DFT results

HISS gives hydrogen interstitial near the interface of nitrided SiO2 on polar 4H-SiC surfaces (1.9 Å into the amorphous SiO2 from interface 1, the Si face, (0001), of 4H-SiC against nitrided SiO2, bonded to 1 N at charge +1, bonded to 1 Si at charge -1) (remark: one site in one model; the same calculation in HSE06 missed its lab check) a disproportionation energy U_eff for 2 D^q → D^(q+1) + D^(q−1), q = 0 of -3.25 eV.
TASK gives an O vacancy near the interface of amorphous HfO2 on amorphous Al2O3 (4.2 Å into the amorphous Al2O3 from interface 2, at a site bonded to 3 Al) (remark: one site in one model; a nearby site is lower; a lower state of another sort isn't counted; a lower structure may be missing; the same calculation in HSE06 missed its lab check) a disproportionation energy U_eff for 2 D^q → D^(q+1) + D^(q−1), q = +1 of -0.84 eV.
HSE06 (relaxed in HSE06) gives O interstitial in amorphous In-Ga-Zn-O (In:Ga:Zn = 1:4:1) (at a site where it rests at charge 0 as a peroxide ion, with O bonded to Ga at 1.90 Å, Zn at 2.00 Å, and O bonded to Ga at 2.00 Å, Ga at 2.18 Å) (remark: a learned potential made the glass; not checked against measurements, and a related check on crystals missed; one site in one model) a correlation energy U including structural relaxation of 0.10 eV.
HISS predicts that a Si dangling bond (backed by three Si) near the interface of Si2N2O on Si(001) (1.0 Å into the Si from interface 2) (remark: one site in one model; the same calculation in HSE06 failed its lab check) has a disproportionation energy U_eff for 2 D^q → D^(q+1) + D^(q−1), q = 0 of 1.18 eV.
DD-PBE0 predicts that a defect of charge +2 consisting of holes self-trapped as a peroxide in an amorphous oxide of indium, gallium and zinc in the atomic ratio 2:1:1 (on atoms within a few Å of an O site at the top of the valence band, originally bonded to Ga at 1.88 Å, Zn at 1.88 Å, Zn at 1.91 Å) (remark: a learned potential made the glass; not checked against measurements, and a related check on crystals missed; a single hole may be bound too weakly; one site in one model) has a correlation energy U including structural relaxation of -0.73 eV.
DD-PBE0 predicts that the N_O defect in a-Ga-Zn-O (Ga/Zn = 2/1) (at an O site originally bonded to Ga at 1.85 Å, Ga at 1.92 Å, Zn at 2.20 Å, Zn at 2.24 Å) (remark: a learned potential made the glass; not checked against measurements, and a related check on crystals missed; a single hole may be bound too weakly; one site in one model; may include the glass's own relaxation) has a correlation energy U including structural relaxation of 0.29 eV.
r²SCAN gives H_i near the a-Al2O3/a-SiO2 interface (3.6 Å into the amorphous SiO2 from interface 2, bonded to 1 O at charge +1, bonded to 1 Si at charge -1) (remark: one site in one model; a lower state of another sort isn't counted; the same calculation in HSE06 missed its lab check) a disproportionation energy U_eff for 2 D^q → D^(q+1) + D^(q−1), q = 0 of -1.66 eV.
HSE06 predicts that an N vacancy near the interface of Al0.25Ga0.75N strained in-plane to the GaN(0001) lattice (3.5 Å into the Al0.25Ga0.75N from interface 1, the Ga face, (0001), of GaN against Al0.25Ga0.75N, at a site bonded to 1 Al + 3 Ga) (remark: one site in one model; this method missed its lab check) has a disproportionation energy U_eff for 2 D^q → D^(q+1) + D^(q−1), q = +2 of -0.22 eV, a disproportionation energy U_eff for 2 D^q → D^(q+1) + D^(q−1), q = +1 of 2.74 eV and a disproportionation energy U_eff for 2 D^q → D^(q+1) + D^(q−1), q = 0 of 0.15 eV.